Simulation summary

Mn3Fe3OsN7 in R3 by r2SCAN -> atomic volume 11.2 Å^3/atom
Fe2AlB4 in Immm by r2SCAN -> highest magnetic moment on any atom 2.10 μ_B, spontaneous magnetization 0.00 T, absolute spin polarisation at the Fermi level 0.00 %, energy advantage of parallel spin alignment over the best alternative arrangement -7 meV per magnetic atom
Tl₃Ba₅O in P4/nmm by r2SCAN -> compression modulus 22 GPa
Li7O2F3 in I4/mmm by r2SCAN+rVV10 -> ΔHf -2.39 eV atom⁻¹
Sm3Sb5O12 in I-43m by HSE06 (remark: 4f levels left out) -> computed Eg^dir 4.26 eV
Ba3Sr2(O2)4F2 in C2/m by r2SCAN -> atomic volume 16.0 Å^3/atom
Bi₂InZnCs₂ in Ibam by r2SCAN+rVV10 -> modulus of rigidity (G) 8 GPa, Young's modulus of elasticity 20 GPa
Mg₈Se₂S₅Cl₂ in Immm by r2SCAN+rVV10 -> net spin moment 0.00 μB/atom
In₅IrTh₃ in P6̄2m by r2SCAN -> compression modulus 87 GPa
Al₃Mg₅CaK₃P₈ in P1 by the study of doping limits (r2SCAN, against HSE06's band edges) -> E_pin(p-type) − E_VBM 0.72 eV, E_CBM − E_pin for n-type doping 0.78 eV, lower of the two doping limits, each measured into the gap from its band edge 0.72 eV
CuRuY₂ in Fm3̄m, (331)-oriented surface by r2SCAN -> E_vac − EF 3.14 eV
HfTe₂ in Fd3̄m, (111)-oriented surface by r2SCAN+rVV10 -> surface energy 0.72 J/m2